formula & case & functional & d$_{TS}$(C–H), reacting atoms [Å] & d$_{TS}$(H–Ru), reacting atoms [Å] & d$_{TS}$(C–Ru), reacting atoms [Å] \\
\hline
bare Ru(0001) surface & reaction Ru(EtCp)2 → C14H17Ru* + H* (by C-H scission; Ru(EtCp)2 = bis(ethylcyclopentadienyl)ruthenium) at a full inhibitor layer of N,N-dimethylaniline (bound by PhNMe2 → C8H10N* + ½ H2; 1.9 per nm²), 1.57 nm² cell & r²SCAN+rVV10 & 1.66 & 1.69 & 2.34 \\